{"compound": "Li2H6S3O", "space_group": "Cm", "method": "r2SCAN", "remark": "doubtful: it includes the strain energy of another functional's geometry", "ΔE_mix vs. C2/m LiH₃O₂ and C2/m LiH₃S₂ [meV per atom]": 59.14}